Calculated properties

1. bare Ru(0001), reaction Ru(tmm)(CO)3 → Ru(tmm)(CO)2* + CO* (Ru(tmm)(CO)3 = tricarbonyl(trimethylenemethane)ruthenium) at a full inhibitor layer of hexanethiol (bound by HexSH → C6H13S* + ½ H2; 5.7 per nm²), less one molecule per cell,, 1.57 nm² cell: optB88-vdW//r²SCAN+rVV10 (remark: not checked against measurements; the inhibitors move aside, over an unknown barrier; the top may be a constrained point on the way into the layer) transition-state energy (relative to the separated reactants) 0.64 eV, shift of the transition-state energy by the inhibitor (inhibited less uninhibited surface, each at its best site) 3.79 eV
2. amorphous Si₃N₄ with 4.3×10¹⁴ cm⁻² NH₂ and 4.3×10¹⁴ cm⁻² NH, reaction [C2H3O2]* + Ru(tmm)(CO)3 → [C2H3O2]Ru(tmm)(CO)2* + CO (Ru(tmm)(CO)3 = tricarbonyl(trimethylenemethane)ruthenium) at a full inhibitor layer of acetic acid (bound by AcOH + NH2* → C2H3O2* + NH3; 4.3 per nm²), less one molecule per cell,, surface cell area 1.16 nm²: optB88-vdW//r²SCAN+rVV10 (remark: not checked against measurements; an unconfirmed saddle; its edge-sharing tetrahedra may be unusually reactive; one patch of a glass that a learned potential made; the slab has a lower form) transition-state energy (relative to the separated reactants) 0.81 eV, activation barrier (from the adsorbed state) 1.65 eV
3. amorphous SiO2 with 4.1 OH per nm², reaction O-H* + Hf(MeCp)2Me(OMe) → O-Hf(MeCp)2Me* + MeOH (Hf(MeCp)2Me(OMe) = methoxo(methyl)bis(methylcyclopentadienyl)hafnium) at a full inhibitor layer of acetic acid (bound by AcOH + OH* → C2H3O2* + H2O; 3.4 per nm²), less one molecule per cell,, 1.45 nm² cell: HSE06-D3(BJ)//r²SCAN+rVV10 (remark: not checked against measurements; one patch of a glass that a learned potential made; the slab has a lower form) transition-state energy (relative to the separated reactants) -0.23 eV, activation barrier (from the adsorbed state) 0.89 eV, shift of the transition-state energy by the inhibitor (inhibited less uninhibited surface, each at its best site) 0.72 eV, reaction energy (from the separated reactants to the adsorbed products) -0.45 eV, reaction energy (from the separated reactants to the separated products) -0.66 eV
4. amorphous Al2O3 with 7.2 OH per nm², reaction [C2H3O2]* + AlMe3 → Me* + [C2H3O2]AlMe2* (AlMe3 = trimethylaluminium) at a full inhibitor layer of acetic acid (bound by AcOH + OH* → C2H3O2* + H2O; 5.4 per nm²), 1.11 nm² cell: r²SCAN+rVV10 (remark: not checked against measurements; from a constrained structure, not a true saddle; one patch of a glass that a learned potential made; the reference layer relaxed to a lower form; the slab has a lower form) transition-state energy (relative to the separated reactants) 0.61 eV, activation barrier (from the adsorbed state) 1.95 eV
5. pristine W(110), reaction [C5H14NSi]* + HfCp2Me2 → Me* + [C5H14NSi]Hf(C5H5)2Me* (HfCp2Me2 = bis(cyclopentadienyl)dimethylhafnium) at a full inhibitor layer of (dimethylamino)trimethylsilane (bound by SiMe3(NMe2) → SiC5H14N* + ½ H2; 2.0 per nm²), surface cell area 1.48 nm²: rev-vdW-DF2//r²SCAN+rVV10 (remark: not checked against measurements; from a constrained structure, not a true saddle) transition-state energy (relative to the separated reactants) 1.47 eV, activation barrier (from the adsorbed state) 2.05 eV
6. clean NiAl (110) facet, reaction [C6H6N]* + MoCl5 → Cl* + [C6H6N]MoCl4 at a full inhibitor layer of aniline (bound by aniline → C6H6N* + ½ H2; 4.3 per nm²), surface cell area 0.92 nm²: rev-vdW-DF2//r²SCAN+rVV10 (remark: not checked against measurements; a lower path may exist; from a constrained structure, not a true saddle; the top may be a constrained point on the way into the layer) transition-state energy (relative to the separated reactants) 1.33 eV
7. hydrogenated amorphous silicon carbide (SiC:H) with 42% H (modelled as Si40C44H60), reaction Si-H + NH3 → Si-NH2 + H2 of one molecule with one Si-H bond, at one 1.5 Å bond picked for a low product, with the attacked Si bonded to 1 H and 3 C, and the leaving H to 1 Si: r²SCAN on r²SCAN+rVV10 geometries (remark: barely checked against measurements; the glass is a bond-switching model; other bonds change too; probably about 0.2 eV too low, to judge by coupled cluster on molecules) transition-state energy (relative to the free gas and the empty glass) 1.96 eV
8. bare Mo(110), reaction [C5H4N]* + Mo(cht)(CO)3 → [C5H4N]Mo(cht)(CO)2* + CO (Mo(cht)(CO)3 = tricarbonyl(cycloheptatriene)molybdenum) at a full inhibitor layer of pyridine (bound by pyridine → C5H4N* + ½ H2; 4.6 per nm²), 1.54 nm² cell: r²SCAN+rVV10 (remark: not checked against measurements; a higher saddle may lie on the way; from a constrained structure, not a true saddle) transition-state energy (relative to the separated reactants) 3.64 eV, activation barrier (from the adsorbed state) 4.28 eV